When an O atom (bonded to 4 In; 2.77 Å from the defect) at interstitial H (charge -1; as H on metal; nearest metals In at 1.8 Å, Zn at 2.2 Å, Zn at 2.5 Å, In at 2.7 Å and In at 3.0 Å) in amorphous In-Zn mixed oxide with a molar In-to-Zn ratio of 2:1 is calculated with DFT (r2SCAN) (remark: such values missed their lab check; a learned potential made the glass; usually not the lowest form at this charge; includes a lasting rearrangement of the glass), the C_Q (e²qQ/h) of ¹⁷O is 2.17 MHz and the η_Q is 0.47.